Within r2SCAN+rVV10, the reaction GeCl4(g) → GeCl3* + Cl* (dissociative adsorption; GeCl3 goes to the Ge rest atom and Cl to the Ge adatom) at an adatom and the nearest rest atom (bare Ge and bare Ge) on 2×2 adatom structure of clean Ge(111) (1.66 nm² cell) (remark: the saddle may be that of another motion) is found to have a zero-point correction to the activation barrier (from the adsorbed state) of 0.00 eV and a zero-point correction to the transition-state energy (relative to the separated reactants) of 0.00 eV. Rh on Mo's site in 2H-MoSe2 in P63/mmc was studied in DD-RSH-CAM, where its distance from the Rh atom to its nearest neighbour, Se (charge +1) equals 2.43 Å, its displacement of the Rh atom from the lattice site (charge +1) equals 0.29 Å, its distance from the Rh atom to its nearest neighbour, Se (charge 0) equals 2.44 Å, its displacement of the Rh atom from the lattice site (charge 0) equals 0.27 Å, its distance from the Rh atom to its nearest neighbour, Se (charge -1) equals 2.44 Å and its displacement of the Rh atom from the lattice site (charge -1) equals 0.28 Å. Within DD-r2SCAN, interstitial W in monoclinic HfO2 in P21/c (net spin 0 μB at charge +6 and 1 μB at charge +5) (remark: an unsure charge correction; the host also self-traps holes; such values missed their lab check) is found to have a vertical emission energy if radiative (hole capture at charge +5) of 0.33 eV and a vertical photoionization energy (hole release from charge +6) of 2.29 eV. Y<sub>Al</sub> in w-aluminium nitride (charge +1, spin 1/2, about Cs symmetry, nucleus: Al with 4 N at 1.87 to 1.90 Å, 4.53 Å from the atom with the most spin, mean of 2 alike) was studied in DD-PBE0 on HSE06 geometries, where its quadrupole coupling eQVzz/h of ²⁷Al equals -2.77 MHz and its net spin on the atom (in its Voronoi cell) equals 0.005 electrons. Within HSE06 on r2SCAN geometries, an In atom (bonded to 5 O; 2.74 Å from the defect) at interstitial H (charge -1; as a hydroxyl; nearest metals Zn at 2.3 Å, In at 2.5 Å, In at 2.7 Å, In at 2.8 Å and In at 2.9 Å) in amorphous indium zinc oxide with an atomic In:Zn ratio of 2:1 (remark: such values missed their lab check, which had only other elements; a learned potential made the glass; it may ionize in a larger cell; metals trap two of the electrons, and in HSE06 such forms are almost never as stable as charge +1) is found to have a quadrupole coupling C_Q of ¹¹⁵In of -212 MHz. The band of the O-H stretch of weakly hydrogen-bonded OH bonded to Hf and two La (one mode per cell) at the reacting site after the step O-HfCl3* + H2O → O-HfCl2(OH)* + HCl (earlier: HfCl4 binds at O-H and loses Cl as HCl) on hydroxyl-covered (0001) facet of hexagonal-phase La<sub>2</sub>O<sub>3</sub> (10.0 OH/nm²) (1.2 nm² cell) was studied in r2SCAN+rVV10 (remark: not checked against measurements; one of several forms of this termination; the product may have lower forms), where its infrared intensity (per cell, field normal to the surface) equals 7.4 km/mol. The reaction Se-Se + H2O → Se-OH + H-Se of one molecule with one Se-Se bond in amorphous As2Se3 (at one 2.36 Å bond picked as typical, with the attacked Se bonded to 1 Se and 1 As, and the leaving Se to 1 Se and 1 As at an angle of 108° to the bond) was studied in transition-state theory on r2SCAN+rVV10 (remark: not checked against measurements; a learned potential made the glass; the highest of 2 saddles; no tunnelling or back reaction), where its log10 of the prefactor in s⁻¹ (including the zero-point term, 900 °C) equals 12.3. Within ωB97M-V/SMD//B3LYP-D4, the second saddle point for aqueous scission of the Si-N bond in Si(OH)<sub>3</sub>-NHSiH<sub>3</sub> by the F⁻ anion (silicon nitride cluster model) (4 further explicit waters, etchant at 1 mol/L, associative path; at this point: H transfer) is found to have a Si-N Wiberg bond order (bond to the leaving group) of 0.50, an intrinsic atomic orbital charge on the central Si of 1.87 e and an intrinsic atomic orbital charge on the leaving N of -1.05 e. Within BEEF-vdW on rev-vdW-DF2 geometries, an ordered monolayer of C6H6O (R-OH → RO* + ½ H2, R = phenyl) on bare Au(111) (3.92 molecules per nm², 2 per cell) (remark: not checked against measurements; without the herringbone reconstruction) is found to have a reaction energy per molecule (from the uncoated surface and the gas, negative if favourable) of 0.81 eV and a work function of the uncoated surface of 5.39 eV. An O atom (bonded to 2 In, 1 Ga and 1 Zn; 2.77 Å from the defect) at an O vacancy with one H 4.0 Å away (charge -1; as H on metal; the missing O was bonded to 2 In and 2 Zn; the metals nearest to the vacant site are In at 1.3 Å, In at 1.7 Å, In at 2.8 Å, Zn at 3.8 Å and Ga at 3.8 Å) in non-crystalline In–Ga–Zn oxide with [In]:[Ga]:[Zn] = 3:1:2 was studied in r2SCAN (remark: not checked against measurements; a learned potential made the glass; metals trap two of the electrons, and in HSE06 such forms are almost never as stable as charge +1; without the cell's charged background, about 0.2 eV higher per unit of positive charge; with the core hole its sign may differ), where its initial-state O 1s binding-energy shift (relative to its element's mean in the defect-free film) equals -0.35 eV and its initial-state O 1s binding-energy shift (relative to the same atom without the defect) equals -0.05 eV. Within a mean-field microkinetic model on rev-vdW-DF2 (worse than guessing on published processes), the Ru(CO)<sub>5</sub> → SiCl<sub>4</sub> → H<sub>2</sub> thermal ALD cycle for RuSi on the Ru/Si-terminated RuSi(110) substrate (CsCl structure type) (doses: 10 Pa for 2 s then 100 Pa for 10 s then 100 Pa for 10 s, with 5 s purges) (remark: this model missed its lab check; growth from the precursor alone may be false; the model has no sink for the precursor's carbon, so any that stays limits growth; unlimited, CVD-like growth from an endless supply of gas, off the film's composition, with solid SiO2 favoured) is found to have a net Ru growth per cycle (100 °C) of 1.5 atoms/nm² and a net Si growth per cycle (100 °C) of 0.22 atoms/nm². Within LAK with a full core hole on r2SCAN geometries, an O atom (neighbours Ga at 1.90 Å (which has 4 O), In at 2.15 Å (5 O), In at 2.32 Å (6 O), In at 2.32 Å (6 O); 2.04 Å from the defect) at an O vacancy (charge +2; the missing O was bonded to 2 In and 1 Ga; nearest metals Ga at 1.8 Å, In at 2.0 Å, In at 2.5 Å, In at 3.4 Å and Zn at 3.5 Å) in non-crystalline In–Ga–Zn oxide with [In]:[Ga]:[Zn] = 3:1:1 (1 eV broadening, energy scale calibrated to ZnO's measured peak) (remark: such values missed their lab check; a learned potential made the glass; includes a lasting rearrangement of the glass) is found to have an onset of the O K-edge absorption (where the cross-section reaches 0.25 Mb) of 531.88 eV, a centroid of the O K-edge absorption (over 528 to 548 eV) of 538.28 eV, a peak energy of the O K-edge absorption (1st of 3 peaks) of 534.0 eV, a peak energy of the O K-edge absorption (2nd of 3 peaks) of 538.8 eV and a peak energy of the O K-edge absorption (3rd of 3 peaks) of 544.3 eV. Decohesion at a (100) layer of rhodium atoms substituting for copper in copper (Cu) in Fm-3m, cubic (3.92 Rh per nm² or 1 per 4 primitive cells of the plane, neutral cell, cut between atomic planes 1.79 Å apart) was studied in r2SCAN, where its traction (at a rigid opening of 2.2 Å) equals 4.88 GPa. The reaction Al* + 3 F* + 3 HNMe2(g) → Al vacancy + Al(NMe2)3(g) + 3 HF(g) at a top Al atom (originally bonded to 6 F) on α-AlF3(01-12) at its sixfold site (1.92 nm² cell) was studied in ωB97M-V//r2SCAN+rVV10 (remark: r2SCAN+rVV10 missed its lab check on which materials etch), where its overall reaction energy per atom removed equals 8.60 eV. Within rev-vdW-DF2, CHOH adsorbed on Ru(10-15) precovered with 1.2 chd per nm² (1.69 nm² cell, chd: 1,3-cyclohexadiene) is found to have a net Bader charge on the adsorbate of -0.32 e, a work function change on adsorption of 0.09 eV and a highest harmonic wavenumber of the adsorbate of 3270 cm-1. A Ga atom (bonded to 5 O; to 4 O without the defect; 3.85 Å from the defect) at interstitial H (charge -1; as H on metal; nearest metals Zn at 1.7 Å, Zn at 1.9 Å, Zn at 2.5 Å, Zn at 2.8 Å and Zn at 3.1 Å) in non-crystalline In–Ga–Zn oxide with [In]:[Ga]:[Zn] = 2:1:3 was studied in r2SCAN (remark: not checked against measurements; a learned potential made the glass; usually not the lowest form at this charge; includes a lasting rearrangement of the glass; without the cell's charged background, about 0.2 eV higher per unit of positive charge; with the core hole its sign may differ), where its initial-state Ga 1s binding-energy shift (relative to its element's mean in the defect-free film) equals -0.20 eV and its initial-state Ga 1s binding-energy shift (relative to the same atom without the defect) equals -0.23 eV.